La$_2$O$_3$ (amorphous), reaction La-O + H2 → La-H + H-O of one molecule with one La-O bond, at one representative 2.31 Å La–O bond, attacked La coordinated by 5 O, leaving O by 4 La at 98°, 103° and 124° to that bond by r²SCAN+rVV10 (remark: a learned potential made the glass; the attacked bond doesn't fully break) -> computed gamma-point energy gap of the simulation cell at the TS geometry 3.87 eV, computed cell bandgap at the Γ point after the reaction 3.83 eV
silicon-rich hydrogenated amorphous silicon nitride (SiN:H) with 13% H (modelled as Si52N56H16), reaction Si-N + HCl → Si-Cl + H-N of one molecule with one Si-N bond, at one 1.76 Å bond picked for a low product, with the attacked Si bonded to 1 H, 2 N and 1 Si, and the leaving N to 3 Si at angles of 119° and 125° to the bond by PBE0-D3(BJ) on r²SCAN+rVV10 geometries (remark: the glass is a bond-switching model; the highest of 2 saddles; leaves out any barrier to the bond's final parting; a higher saddle may lie on the way) -> computed gamma-point energy gap of the simulation cell at the TS geometry 4.06 eV
MgSiO$_3$ (amorphous), reaction Si-O + HCl → Si-Cl + H-O of one molecule with one Si-O bond, at a representative 1.6 Å Si–O bond, with the attacked Si coordinated by 4 O, and the leaving O by 1 Si and 2 Mg at 103° and 137° to that bond by PBE0-D3(BJ) on r²SCAN+rVV10 geometries (remark: a learned potential made the glass) -> computed band gap E$_g$ at Γ of the pristine host (no molecule present) 6.10 eV
amorphous Ta3N5, reaction Ta-N + CH3OH → Ta-OCH3 + H-N of one molecule with one Ta-N bond, at one 2.2 Å bond picked as typical, with the attacked Ta bonded to 6 N, and the leaving N to 4 Ta at angles of 97°, 112° and 122° to the bond by PBE0-D3(BJ) on r²SCAN+rVV10 geometries (remark: a learned potential made the glass; the molecule splits at another bond first) -> computed cell bandgap at the Γ point after the reaction 2.69 eV
SiO$_2$ (amorphous, ordinary density, from bond switching), reaction Si-O + HCl → Si-Cl + H-O of one molecule with one Si-O bond, site selected as typical, Si–O distance 1.61 Å, first shell of 4 O for the attacked Si and 2 Si for the leaving O, Si–O–Si = 146° by PBE0-D3(BJ) on r²SCAN+rVV10 geometries (remark: the glass is a bond-switching model; the attacked bond doesn't fully break) -> computed gamma-point energy gap of the simulation cell at the TS geometry 7.23 eV, computed cell bandgap at the Γ point after the reaction 7.52 eV
SiOCN glass (H atomic fraction 11%, model stoichiometry Si$_{40}$O$_{40}$N$_{18}$C$_{10}$H$_{14}$), reaction Si-C + HCl → Si-Cl + H-C of one molecule with one Si-C bond, for one 1.98 Å Si–C bond selected for low transition-state energy, attacked Si coordinated by 3 O and 1 C, leaving C by 2 H and 2 Si, at 101°, 102° and 140° to the breaking bond by PBE0-D3(BJ) on r²SCAN+rVV10 geometries (remark: the glass is a bond-switching model) -> computed band gap E$_g$ at Γ of the pristine host (no molecule present) 6.46 eV, computed E$_g$ (supercell, Γ, pre-reaction complex) 6.48 eV, computed cell bandgap at the Γ point after the reaction 6.52 eV
GeO$_2$ (amorphous), reaction Ge-O + HCl → Ge-Cl + H-O of one molecule with one Ge-O bond, attack at the Ge of one GeO4 unit, 1.74 Å bond picked for low final-state energy, leaving O shared by 2 Ge with a bridging angle of 136° by PBE0-D3(BJ) on r²SCAN+rVV10 geometries (remark: a learned potential made the glass) -> computed band gap E$_g$ at Γ of the pristine host (no molecule present) 6.01 eV, computed E$_g$ (supercell, Γ, pre-reaction complex) 5.39 eV
phosphosilicate glass (PSG) with P:Si = 1:8 (Si$_{32}$P$_4$O$_{74}$ model), reaction P-O + HBr → P-Br + H-O of one molecule with one P-O bond, at a representative 1.55 Å P–O bond, attacked P coordinated by 4 O, leaving O by 1 P and 1 Si, P–O–Si angle 152° by PBE0-D3(BJ) on r²SCAN+rVV10 geometries (remark: the glass is a bond-switching model) -> computed band gap E$_g$ at Γ of the pristine host (no molecule present) 7.79 eV, computed E$_g$ (supercell, Γ, pre-reaction complex) 6.40 eV, computed gamma-point energy gap of the simulation cell at the TS geometry 4.82 eV, computed cell bandgap at the Γ point after the reaction 7.34 eV
amorphous sp²-BN, reaction B-N + H2S → B-SH + H-N of one molecule with one B-N bond, one representative bond, d(B–N) = 1.42 Å, forming ∠B–N–B = 102° and 115°, attacked B bound to 3 N, leaving N to 3 B by PBE0-D3(BJ) on r²SCAN+rVV10 geometries (remark: the glass is a bond-switching model; the attacked bond doesn't fully break) -> computed gamma-point energy gap of the simulation cell at the TS geometry 3.93 eV, computed cell bandgap at the Γ point after the reaction 3.76 eV
amorphous GeSe, reaction Ge-Se + H2 → Ge-H + H-Se of one molecule with one Ge-Se bond, at one 2.48 Å bond picked for a low transition state, with the attacked Ge bonded to 2 Se and 2 Ge, and the leaving Se to 2 Ge at an angle of 86° to the bond by PBE0-D3(BJ) on r²SCAN+rVV10 geometries (remark: a learned potential made the glass) -> computed band gap E$_g$ at Γ of the pristine host (no molecule present) 1.92 eV, computed E$_g$ (supercell, Γ, pre-reaction complex) 1.94 eV, computed gamma-point energy gap of the simulation cell at the TS geometry 2.02 eV, computed cell bandgap at the Γ point after the reaction 1.90 eV
amorphous HfSiO4, reaction Hf-O + HBr → Hf-Br + H-O of one molecule with one Hf-O bond, at one 2.02 Å bond picked as typical, with the attacked Hf bonded to 6 O, and the leaving O to 3 Hf at angles of 113° and 147° to the bond by r²SCAN+rVV10 (remark: a learned potential made the glass; the molecule splits at another bond first; the attacked bond doesn't fully break) -> computed cell bandgap at the Γ point after the reaction 4.40 eV
amorphous organosilicate dielectric (SiCOH) with a CH$_2$ bridge fraction of 0.25 (model composition Si$_{32}$C$_{16}$O$_{48}$H$_{32}$), reaction Si-C + H2S → Si-SH + H-C of one molecule with one Si-C bond, single typical site: bond length 1.86 Å, Si under attack with 2 O and 2 C neighbors, departing C with 2 H and 2 Si neighbors and angles to the bond of 107°, 110° and 115° by PBE0-D3(BJ) on r²SCAN+rVV10 geometries (remark: the glass is a bond-switching model) -> computed band gap E$_g$ at Γ of the pristine host (no molecule present) 7.13 eV, computed E$_g$ (supercell, Γ, pre-reaction complex) 6.80 eV, computed gamma-point energy gap of the simulation cell at the TS geometry 5.00 eV, computed cell bandgap at the Γ point after the reaction 6.77 eV
amorphous As2Se3, reaction As-Se + H2 → As-H + H-Se of one molecule with one As-Se bond, at one 2.52 Å bond picked for a low product, with the attacked As bonded to 3 Se, and the leaving Se to 2 As at an angle of 87° to the bond by PBE0-D3(BJ) on r²SCAN+rVV10 geometries (remark: a learned potential made the glass) -> computed band gap E$_g$ at Γ of the pristine host (no molecule present) 2.62 eV, computed E$_g$ (supercell, Γ, pre-reaction complex) 2.62 eV, computed gamma-point energy gap of the simulation cell at the TS geometry 2.57 eV, computed cell bandgap at the Γ point after the reaction 2.57 eV